DFT results

| Compound | Space group | Functional | Remark | Result |
|---|---|---|---|---|
| Sc4InYN6 | C2/m, #12 | PET-OMat-S (machine-learned potential) | - | shear modulus (Hill average) 118.7 GPa; Young's modulus (Hill average) 291.4 GPa; Poisson's ratio (Hill average) 0.228; longitudinal speed of sound in a polycrystal 8.007 km/s; transverse speed of sound in a polycrystal 4.756 km/s; elastic Debye temperature 678.7 K |
| Li2ZrP2 | P-3m1, #164 | DFT-HSE06 | - | shear modulus (Hill average) 54.60 GPa; Young's modulus (Hill average) 130.4 GPa; elastic constant C11 155.9 GPa; elastic constant C12 38.61 GPa; elastic constant C13 34.27 GPa; elastic constant C33 119.1 GPa |
| Li2MgZnH6 | R3, #146 | MACE-MPA-0 (machine-learned potential) | - | shear modulus (Hill average) 17.72 GPa; Young's modulus (Hill average) 46.74 GPa; highest zone-centre vibration of the computed cell 1428 cm⁻¹; Poisson's ratio (Hill average) 0.319; longitudinal speed of sound in a polycrystal 5.855 km/s; transverse speed of sound in a polycrystal 3.020 km/s |
| HfAlS | P4/nmm, #129 | PET-OMAD-S (machine-learned potential) | - | shear modulus (Hill average) 36.45 GPa; Young's modulus (Hill average) 99.52 GPa; elastic constant C11 158.5 GPa; elastic constant C12 154.8 GPa; elastic constant C13 62.01 GPa; elastic constant C33 233.7 GPa |
| Mg3BN3 (magnesium boronitride) | P4/mmm, #123 | DFT-PBEsol | - | shear modulus (Hill average) 51.76 GPa; Young's modulus (Hill average) 135.9 GPa; elastic constant C11 281.7 GPa; elastic constant C12 23.37 GPa; elastic constant C13 51.78 GPa |
| ScHfRhZn | P4mm | PET-OMAD-S (machine-learned potential) | - | shear modulus (Hill average) 41.90 GPa; Young's modulus (Hill average) 111.5 GPa; elastic constant C11 142.6 GPa; elastic constant C12 109.8 GPa; elastic constant C13 81.92 GPa; elastic constant C33 155.1 GPa |
| Y2AgGe | Amm2, #38 | PET-OMAD-S (machine-learned potential) | - | shear modulus (Hill average) 39.07 GPa; Young's modulus (Hill average) 99.79 GPa; Poisson's ratio (Hill average) 0.277; longitudinal speed of sound in a polycrystal 4.450 km/s; transverse speed of sound in a polycrystal 2.471 km/s; elastic Debye temperature 287.1 K |
| KGe2H3O5 | P1, #1 | DFT-PBEsol | - | shear modulus (Hill average) 13.10 GPa; Young's modulus (Hill average) 35.34 GPa; Poisson's ratio (Hill average) 0.349; longitudinal speed of sound in a polycrystal 4.527 km/s; transverse speed of sound in a polycrystal 2.182 km/s |
| Sc7AlN8 | I4/mmm, #139 | SevenNet-l3i5+D3(BJ) (machine-learned potential) | - | shear modulus (Hill average) 146.4 GPa; Young's modulus (Hill average) 357.8 GPa; elastic constant C11 401.7 GPa; elastic constant C12 120.8 GPa; elastic constant C13 121.7 GPa; elastic constant C33 399.4 GPa |
| Nb5Fe | P4/mmm, #123 | SevenNet-l3i5 (machine-learned potential) | - | shear modulus (Hill average) 29.11 GPa; Young's modulus (Hill average) 83.17 GPa; elastic constant C11 246.7 GPa; elastic constant C12 159.7 GPa; elastic constant C13 174.6 GPa; elastic constant C33 236.4 GPa |
| BePbSSe | R3m | DFT-PBEsol | - | shear modulus (Hill average) 13.18 GPa; Young's modulus (Hill average) 33.51 GPa; elastic constant C11 111.1 GPa; elastic constant C12 38.77 GPa; elastic constant C13 5.63 GPa |
| AgSc2AsSe2 | I-4m2, #119 | PET-OMat-S (machine-learned potential) | - | shear modulus (Hill average) 6.23 GPa; Young's modulus (Hill average) 17.93 GPa; elastic constant C11 63.21 GPa; elastic constant C12 41.38 GPa; elastic constant C13 45.23 GPa; elastic constant C33 49.82 GPa |
| Ag2CuAl | Pmmm, #47 | PET-OMAD-S (machine-learned potential) | - | shear modulus (Hill average) 31.47 GPa; Young's modulus (Hill average) 86.61 GPa; Poisson's ratio (Hill average) 0.376; longitudinal speed of sound in a polycrystal 4.306 km/s; transverse speed of sound in a polycrystal 1.919 km/s; elastic Debye temperature 262.1 K |
| TiTa4 | R-3m, #166 | MACE-MPA-0 (machine-learned potential) | - | shear modulus (Hill average) 27.76 GPa; Young's modulus (Hill average) 78.90 GPa; elastic constant C11 208.2 GPa; elastic constant C12 145.9 GPa; elastic constant C13 143.4 GPa; elastic constant C33 216.9 GPa |
| InAl2P2N | Imm2 | DFT-r2SCAN | - | shear modulus (Hill average) 55.36 GPa; Young's modulus (Hill average) 141.1 GPa; Poisson's ratio (Hill average) 0.274; Vickers hardness (empirical estimate) 8.360 GPa; longitudinal speed of sound in a polycrystal 6.925 km/s |
| Hf4InAl | P-6m2, #187 | MACE-MPA-0 (machine-learned potential) | - | shear modulus (Hill average) 53.01 GPa; Young's modulus (Hill average) 138.0 GPa; elastic constant C11 177.8 GPa; elastic constant C12 102.0 GPa; elastic constant C13 61.12 GPa; elastic constant C33 240.0 GPa |
| Al3P2As | P3m1, #156 | PET-OMat-S (machine-learned potential) | - | shear modulus (Hill average) 44.13 GPa; Young's modulus (Hill average) 111.1 GPa; elastic constant C11 143.6 GPa; elastic constant C12 47.72 GPa; elastic constant C13 38.39 GPa; elastic constant C33 153.5 GPa |
| Ba3Sr2CaF6 | C2/m, #12 | DFT-PBEsol | - | shear modulus (Hill average) 16.62 GPa; Young's modulus (Hill average) 43.58 GPa; highest zone-centre vibration of the computed cell 290.2 cm⁻¹; energy of mixing from BaCaF2 and BaSrF2 in the R-3m structure 2.112 meV/atom; Poisson's ratio (Hill average) 0.311; longitudinal speed of sound in a polycrystal 3.980 km/s |
| Pb4P2IBr | P2/m, #10 | PBEsol+SOC | - | shear modulus (Hill average) 20.10 GPa; Young's modulus (Hill average) 52.14 GPa; Poisson's ratio (Hill average) 0.297; longitudinal speed of sound in a polycrystal 2.992 km/s; transverse speed of sound in a polycrystal 1.608 km/s; elastic Debye temperature 173.4 K |
| Ti3Pd2Zn | P4mm, #99 | MACE-MPA-0 (machine-learned potential) | doubtful: it relaxed to a cell whose proportions differ from the given one's by over 8% | shear modulus (Hill average) 45.46 GPa; Young's modulus (Hill average) 122.6 GPa; elastic constant C11 180.0 GPa; elastic constant C12 104.3 GPa; elastic constant C13 123.7 GPa; elastic constant C33 153.1 GPa |
| Ti4Ir3PtGe4 | P-43m, #215 | PET-OMAD-S (machine-learned potential) | - | shear modulus (Hill average) 30.56 GPa; Young's modulus (Hill average) 86.10 GPa; highest zone-centre vibration of the computed cell 269.5 cm⁻¹; energy of mixing from TiPtGe and TiIrGe in the F-43m structure -7.757 meV/atom; Poisson's ratio (Hill average) 0.408; longitudinal speed of sound in a polycrystal 4.418 km/s |
| InGaNAs | R3m, #160 | MACE-MPA-0 (machine-learned potential) | - | shear modulus (Hill average) 23.53 GPa; Young's modulus (Hill average) 63.82 GPa; elastic constant C11 100.8 GPa; elastic constant C12 56.86 GPa; elastic constant C13 54.18 GPa; elastic constant C33 138.1 GPa |
| TaVWRu | P4mm, #99 | MACE-MPA-0 (machine-learned potential) | - | shear modulus (Hill average) 97.51 GPa; Young's modulus (Hill average) 260.5 GPa; elastic constant C11 425.9 GPa; elastic constant C12 193.1 GPa; elastic constant C13 179.2 GPa; elastic constant C33 423.7 GPa |
| InGeBi | Cm, #8 | SevenNet-0 (machine-learned potential) | doubtful: it relaxed to a cell whose proportions differ from the given one's by over 8% | shear modulus (Hill average) 4.00 GPa; Young's modulus (Hill average) 11.59 GPa; Poisson's ratio (Hill average) 0.450; longitudinal speed of sound in a polycrystal 2.348 km/s; transverse speed of sound in a polycrystal 0.706 km/s; elastic Debye temperature 79.47 K |